Computed values

alpha-quartz SiO₂ [P3₂21], N_O-Hf_Si pair, charge +2, spin 1/2, about C1 symmetry, nucleus: O with 1 N at 1.32 Å and 1 Si at 1.74 Å, 1.32 Å from the atom with the most spin
functional: PBEsol on HSE06 geometries
¹⁷O isotropic hyperfine coupling constant: -15.0 MHz
uniaxial hyperfine constant b of the oxygen-17 nucleus (A∥ = a + 2b): -51.0 MHz
¹⁷O quadrupole coupling constant: -12.1 MHz
local spin population from Voronoi analysis: 0.295 electrons

Ru(0001) with a quarter monolayer of atomic oxygen adsorbed at hcp hollows in a (2×2) arrangement, intact adsorbed CH3F, coverage 0.99 per nm²
functional: r²SCAN on r²SCAN+rVV10 geometries
work function of the adsorbate-covered surface: 4.49 eV

Hf at the Σ5 symmetric tilt grain boundary on the (210) plane with [001] tilt axis in fcc Cu, one solute atom per 0.86 nm²
functional: DFT (r2SCAN)
remark: only its sign was checked against measurements
Rice-Wang change in work of separation per solute atom, solute at its most stable site on either fracture surface (negative if embrittling): 0.57 eV
change in the Griffith work of interfacial separation due to the solute (most stable site on either fracture surface): 0.11 J m-2

N vacancy in the near-interface region of Si₃N₄ on polar-face GaN, 3.7 Å into the amorphous Si3N4 from interface 2, the N face, (000-1), of GaN against Si3N4, at a site bonded to 3 Si
functional: hybrid DFT (HSE06)
remark: one site in one model; includes a wider rearrangement of the stack; the carrier is trapped on other atoms nearby; not converged with the cell's size; this method missed its lab check
E_t − E_v (0/-1), a-Si₃N₄: 1.30 eV
(0/-1) charge transition level below the CBM of amorphous Si₃N₄: 3.14 eV